First-principles data

Formula  Space group  Method  Remark  Formation energy referenced to the R3m phases of LuInSe2 and LuInTe2 [meV/atom]
Lu3In3Te2Se4  P1  WC  doubtful: it includes the strain energy of another functional's geometry  18.36